Calculated properties

Compound  Space group  System  Functional  Remark  Result
Hf3Ti2O10  I4/mmm, no. 139  -  DFT-r2SCAN  -  electron effective mass 2.13 m0
4H-Ag  P63/mmc  started as P63/mmc  LDA (VWN)  doubtful: it includes the strain energy of another functional's geometry  relative energy vs. the R-3m polymorph -1.81 meV atom⁻¹
ScLaBiFeO6  R3, no. 146  (0001) plane strained biaxially by +2.4%, remaining dimensions unchanged  DFT-PBEsol  doubtful  directional harmonic mean hole mass ⟨1/m_h*⟩⁻¹ 5.804 m0
MnCr2O4  I41md, no. 109  -  DFT (LDA)  -  electron effective mass 1.54 m0
PdAu  Imm2, no. 44  -  SCAN  doubtful: the average over energy may be far from the value at the Fermi level itself, and can even change the other way  near-Fermi-level density of states (DOS, window half-width ≈ 0.4 eV) 0.698 states/eV per atom
SnS  -  2D sheet, biaxially strained in plane by -1.5%  DFT-PBE  -  calculated minimum vertical band gap 1.616 eV
Pb3ZrSn2O9  Cmmm, no. 65  -  DFT (LDA)  doubtful: it includes the strain energy of another functional's geometry  E_form -2.0 eV atom⁻¹
Al2PAs  P3m1, no. 156  -  PET-OMat-S (machine-learned potential)  -  volume per atom 22 Å^3/atom